Formula	Theory	Remark	Schottky barrier to the conduction band [eV]	Schottky barrier to the valence band [eV]
Fm-3m niobium nitride (100) deposited on Cmcm indium(I) iodide (010)	r²SCAN+rVV10 with HSE06 band edges	this method failed a lab check: a barrier's change between two metals on one substrate	-0.12	1.54